DFT results

## C2Ge2PbSi3 (Pm, no. 6)
GFN1-xTB (tight binding) results
remark: without LO-TO splitting
top optical phonon: 761 cm-1

## Al8As5P3 (Pm, no. 6)
PET-OMat-S (machine-learned potential) results
remark: without LO-TO splitting
top optical phonon: 429 cm-1

## AgCuS (Cmcm, no. 63), +3% biaxial strain in the (001) plane
PET-OMat-S (machine-learned potential) results
remark: without LO-TO splitting
top optical phonon: 307 cm-1

## InC (P63/mmc)
LDA results
remark: without LO-TO splitting
top optical phonon: 508 cm-1

## BrClIn2 (P4/mmm, no. 123)
PBE results
remark: without LO-TO splitting
top optical phonon: 126 cm-1

## GaAlP2 (Pmn21), -1.5% biaxial strain in the (001) plane
PBEsol results
remark: without LO-TO splitting
top optical phonon: 453 cm-1

## Pb2SeTe (R-3m, no. 166), -1% biaxial strain in the (0001) plane
r²SCAN results
remark: without LO-TO splitting
top optical phonon: 126 cm-1

## Pb2ZnSeTe2 (P3m1)
PET-OMat-S (machine-learned potential) results
remark: without LO-TO splitting
top optical phonon: 144 cm-1